r2SCAN meta-GGA gives BaAg5Al7 (space group Imm2) a unscreened plasma energy of free electrons of 4.62 eV, a least unscreened plasma energy over polarisations of 4.33 eV, a lowest plasmon of 11.77 eV, a plasmonic quality −ε1/ε2 at 633 nm of 0.26, a sunlight absorbed by an opaque piece of 33 % and a daylight through a 10 nm film of 15 %.
r2SCAN meta-GGA gives In2Ta2NbSe6 (space group R32) a unscreened plasma energy of free electrons of 1.97 eV, a least unscreened plasma energy over polarisations of 0.54 eV, a lowest plasmon of 0.67 eV, a width of clear window above plasmon of 0.43 eV, a sunlight absorbed by an opaque piece of 64 % and a daylight through a 10 nm film of 43 %.
r2SCAN meta-GGA predicts that Mg3HfZr (space group P63mc) has a unscreened plasma energy of free electrons of 3.64 eV, a least unscreened plasma energy over polarisations of 2.68 eV, a lowest plasmon of 13.71 eV, a plasmonic quality −ε1/ε2 at 633 nm of 0.54, a sunlight absorbed by an opaque piece of 31 % and a daylight through a 10 nm film of 22 %.
r2SCAN meta-GGA predicts that LaPd2Au10 (space group Fmmm) has a unscreened plasma energy of free electrons of 4.42 eV, a least unscreened plasma energy over polarisations of 3.52 eV, a plasmonic quality −ε1/ε2 at 633 nm of 0.28, a sunlight absorbed by an opaque piece of 36 %, a daylight through a 10 nm film of 26 % and a width of hyperbolic range of 0.00 eV.